Calculated properties

Calculations on Mo4SiTe8 (F-43m) with r²SCAN+rVV10 yield an average volume per atom of 25 Å3/atom.

With DFT-r2SCAN, we obtain for the (100) surface plane of InGaAl2O6 (C2/c, no. 15) a surface energy γ of 0.6 J/m2.

Calculations on the (11-22) surface of Sr2Th3CSb3 (P63/mcm) with DFT-r2SCAN yield a surface energy γ of 0.7 J/m2.

Calculations on Pt2ZnAl (P4/mmm, no. 123) with r²SCAN+rVV10 yield a net spin moment of 0.0 μ_B/atom.